{"formula": "Ru", "sg": "P63/mmc, #194", "case": "In solute atom at the (0001) surface, In dopant in a topmost-layer Ru site midway across the terrace, line density 1 per 8.1 Å of step, close-packed B step (triangular riser), non-reconstructed (01-19) vicinal face, A-B step alternation, 10.5 Å mean terrace width", "xc": "DFT (PBEsol)", "height above the unrelaxed terrace [Å]": 0.45, "shortest In-Ru distance [Å]": 2.81}
{"formula": "Cu", "sg": "Fm-3m, #225", "case": "Pb solute atom at the (100) surface, Pb terrace adatom, non-reconstructed (9 -1 1) slab, steps ∥ [011], 11.4 Å terraces, 7.6 Å of step per adatom", "xc": "DFT (PBEsol)", "height above the unrelaxed terrace [Å]": 1.97, "shortest Pb-Cu distance [Å]": 2.69}